First-principles data

Task: estimate the r²SCAN result for Li2GeF6 in P42/mnm (at 300 K).
Answer: cubic forces at classical thermal displacements percent of harmonic 17, four phonon percent of heat carrying phonons scattering 12 and tunnelling percent of conductivity 14